Calculations on the (001) facet of SnP4O12 [Pbcn] with r²SCAN yield a surface formation energy of 0.7 J/m².
With r2SCAN+rVV10, we obtain for the (112) surface of MgBeSn2As4 [I-4] (remark: may be polar) a surface formation energy of 1.0 J/m².